Computed values

adsorbate-free Mo(110), reaction SiHMe3 → SiMe3* + H* (dissociative adsorption), 1.12 nm² surface cell by r2SCAN+rVV10 (remark: not checked against measurements) -> overall reaction energy, from the separated reactants to the product -2.14 eV
ZrO₂:Ca (Pca2₁, 3.12% cation-site substitution, 1.56% of O sites vacant for charge balance), zero pressure, single Zr₃₁CaO₆₃ SQS realization, uniform (no nucleation or domain walls) switching through the tetragonal phase by PBEsol (remark: not checked against measurements) -> ferroelectric switching energy barrier 30.8 meV per formula unit, ΔE between final and initial polarization states, E_final − E_initial, with dopants kept on their original sites 12.7 meV per formula unit, Ps along c (ΔP/2) 49.3 μC/cm2
the reaction MoF5* + SiI3* → MoF4* + SiFI3* on Si-terminated tetragonal MoSi2(112) by harmonic transition-state theory on optB88-vdW//rev-vdW-DF2 (remark: the same calculation in rev-vdW-DF2 missed its lab check on barriers; only an estimate, as no saddle converged) -> log10 k_fwd (s⁻¹ per site, unit coverages) at 200 °C -14.0, log10 k_fwd (s⁻¹ per site, unit coverages) at 300 °C -9.1, log10 k_fwd (s⁻¹ per site, unit coverages) at 400 °C -5.7
gaseous NH2, name: amino radical by CCSD(T)//ωB97X-D3(BJ) (remark: not checked against measurements) -> VIE 12.04 eV, vertical electron affinity (VEA) 0.71 eV, AEA 0.72 eV, first VDE of the corresponding monoanion 0.71 eV
unsupported MgO(100) film (NaCl structure, Fm-3m, 8 cation layers), 2×2 in-plane cell, uptake of 2 H₂O per face per 35 Å² by r2SCAN+rVV10 (remark: the same calculation in HSE06 missed its lab check; sensitive to the arrangement of H; the k-mesh can miss a band edge) -> ionization energy from the bulk VBM averaged over both surfaces 5.64 eV
Ag_1 on Ru(0001) by r2SCAN+rVV10 (remark: this method missed its lab check on metal adatoms; the program warned about an electronic state) -> adatom adsorption energy E_ads (gas-phase atom as zero, negative if bound) -3.012 eV
diamond-cubic Ge in Fd-3m, Cu on Ge's site, at the measured lattice, charge -3 by r2SCAN (remark: such values missed their lab check; one k-point can split like atoms by about 0.3 eV) -> germanium 2p initial-state chemical shift in binding energy, referenced to the perfect lattice and averaged over the 3 atoms in the lower-valued of 2 distinct sets lying 2.3 Å from the centre of the defect -1.37 eV, initial-state Ge 2p core-level binding energy shift relative to the pristine crystal for an atom 2.3 Å from the defect center (higher value of 2 inequivalent site types at that distance) -1.30 eV, initial-state chemical shift of the Ge 2p binding energy with respect to the defect-free host, averaged over 3 atoms located 3.9 Å from the center of the defect -0.71 eV, initial-state chemical shift of the Ge 2p binding energy with respect to the defect-free host, averaged over 9 atoms located 4.0 Å from the center of the defect -0.72 eV
gaseous Mn(OAc)2⁺, quintet, cation of: bis(acetato)manganese by ωB97X-D3(BJ) -> energy of zero-point vibrations 2.821 eV
amorphous In-Ga-Zn oxide (In:Ga:Zn = 3:2:1), Ga atom (bonded to 4 O; to 5 O without the defect; 2.17 Å from the defect) at an O vacancy (charge 0; the missing O was bonded to 2 In and 2 Ga; nearest metals In at 1.9 Å, Ga at 2.2 Å, In at 2.3 Å, Ga at 2.4 Å and In at 2.9 Å) by r2SCAN (remark: not checked against measurements; a learned potential made the glass; with the core hole its sign may differ) -> initial-state Ga 1s binding energy relative to the average for gallium in the defect-free film 0.68 eV, change in the atom's initial-state Ga 1s binding energy on introducing the defect 0.23 eV
gas-phase dissociation Co(allyl)(CO)2 → Co(allyl)(CO) + CO by ωB97M-V//ωB97X-D3(BJ) (remark: not checked against measurements; the double hybrid and the other functionals disagree) -> dissociation energy at 0 K 1.33 eV
tungsten (110) surface with adsorbed AlF, surface cell area 1.14 nm² by optB88-vdW//rev-vdW-DF2 (remark: not checked against measurements) -> average E_ads at 14.1 adsorbates/nm², negative for exothermic adsorption -2.76 eV
Mo₂N (dimolybdenum nitride) in No. 141, Au_{Mo} by optB86b-vdW on r2SCAN geometries (remark: not checked against measurements; the host's order may not be its lowest; the perfect host can distort, which makes this less sure; may not be converged with the cell's size) -> dissolution energy of Au with elemental bulk Au and Mo as reference states 1.79 eV
diamond cubic silicon in No. 227, Zrᵢ, net magnetization 3 μB (q = +1), 2 μB (q = 0) by HISS (remark: the spin is unsure; this method missed its lab check) -> trap level Et − Ev (+1/0) 1.14 eV, trap depth Ec − Et (+1/0) 0.28 eV [experimental value: Si (Fd-3m): defect level below the conduction band = 0.42 eV (single crystal, for Zr, donor, interstitial, DLTS)]
the aqueous cleavage of the Si-O bond of Si(OH)F2-OSiH3 (a cluster model of SiO2) by water (helped by ethylenediamine), 3 further explicit waters, etchant at 1 mol/L, associative path by ωB97M-V/C-PCM//B3LYP-D4 (remark: this method missed its lab check; the change with temperature is unreliable) -> log10(k_Eyring/s⁻¹) per bond at 80 °C with 1 mol/L etchant 4.9
beta-silicon carbide, Asᵢ by HSE06 (remark: a lower state may be missing; an unsure finite-size correction; the guest may have taken a host atom's site; this method missed its lab check) -> trap level Et − Ev (+5/+2) 0.77 eV, trap depth Ec − Et (+5/+2) 1.46 eV
gas-phase reaction Sn(iPr)Cl3 → SnHCl3 + propene by PBE0-D3(BJ) -> magnitude of the imaginary frequency at the transition state 948 cm^-1, C···H separation in the TS structure for the bond undergoing scission 1.776 Å, Sn···C separation in the TS structure for the bond undergoing scission 2.281 Å, forming Sn-H bond length in the transition state 1.851 Å